- NaPF6 (R-3): GGA-PBE net magnetization 0.00 Bohr magnetons per atom
- BeP2O4F4 (P41212): r²SCAN+rVV10 average volume per atom 12.7 Å³/atom
- GdBiF6 (P21/m): r²SCAN net magnetization 0.88 Bohr magnetons per atom
- RbTlSeO3 (P-3): r²SCAN net magnetization 0.00 Bohr magnetons per atom